DFT results

r2SCAN+rVV10 gives a free-standing ZrO2 slab (parent phase: monoclinic P21/c, orientation: (100), cation layers: 6) (28 Å² surface cell, each side modified by 1 × (−3 O, +2 N)) (remark: not checked against measurements) a mean interplanar spacing of cation planes 1 and 2 over both film surfaces, indexed from each surface inwards of 2.075 angstrom, a mean interplanar spacing of cation planes 2 and 3 over both film surfaces, indexed from each surface inwards of 2.808 angstrom and a mean interplanar spacing of cation planes 3 and 4 over both film surfaces, indexed from each surface inwards of 2.255 angstrom.

r2SCAN+rVV10 gives a free-standing HfO2 slab (parent phase: monoclinic P21/c, orientation: (111), cation layers: 5) (after adsorption of 1 H2O per 49 Å² on each of the two surfaces) (remark: not checked against measurements) a mean interplanar spacing of cation planes 1 and 2 over both film surfaces, indexed from each surface inwards of 2.816 angstrom and a mean interplanar spacing of cation planes 2 and 3 over both film surfaces, indexed from each surface inwards of 2.818 angstrom.

r2SCAN+rVV10 gives a free-standing (010) slab of polar orthorhombic (Pca21) Hf0.5Zr0.5O2 with 12 cation layers (polar axis along c, alternating Hf and Zr planes, clean surfaces) (remark: not checked against measurements) a mean interplanar spacing of cation planes 1 and 2 over both film surfaces, indexed from each surface inwards of 2.264 angstrom, a mean interplanar spacing of cation planes 2 and 3 over both film surfaces, indexed from each surface inwards of 2.701 angstrom, a mean interplanar spacing of cation planes 3 and 4 over both film surfaces, indexed from each surface inwards of 2.334 angstrom, a mean interplanar spacing of cation planes 4 and 5 over both film surfaces, indexed from each surface inwards of 2.695 angstrom, a mean interplanar spacing of cation planes 5 and 6 over both film surfaces, indexed from each surface inwards of 2.341 angstrom and a mean interplanar spacing of cation planes 6 and 7 over both film surfaces, indexed from each surface inwards of 2.694 angstrom.

r2SCAN+rVV10 predicts that an isolated TiO2(001) slab of 6 cation layers cleaved from bulk anatase (I41/amd) ((2×2) surface cell of 57 Å², 3 HCl adsorbed per side) (remark: not checked against measurements; sensitive to the arrangement of H) has a vertical distance from cation layer 1 to cation layer 2, counted from the face where the vacuum level is higher of 2.368 angstrom, a vertical distance from cation layer 2 to cation layer 3, counted from the face where the vacuum level is higher of 2.382 angstrom, a vertical distance from cation layer 3 to cation layer 4, counted from the face where the vacuum level is higher of 2.383 angstrom, a vertical distance from cation layer 4 to cation layer 5, counted from the face where the vacuum level is higher of 2.379 angstrom and a vertical distance from cation layer 5 to cation layer 6, counted from the face where the vacuum level is higher of 2.361 angstrom.